zinc gallate spinel by the Bethe-Salpeter equation (on r²SCAN's bands, from G0W0's gap) -> calculated energy of the lowest optically active exciton (with E_g from G0W0) 5.08 eV
ZnSb2O4 (space group P42/mbc) by the Bethe-Salpeter equation (on r²SCAN's bands, from G0W0's gap) -> calculated energy of the lowest optically active exciton (with E_g from G0W0) 4.03 eV